First-principles data

rutile SnO₂, Li substituting for Sn (LiSn), 1 in 8
functional: HSE06 hybrid DFT
theoretical HOMO-LUMO energy gap ΔE_HL: 0.413 eV

Ga₅Ge(010) surface in Cmmm, 17.9 Å film
functional: HISS
theoretical band gap: 0.00 eV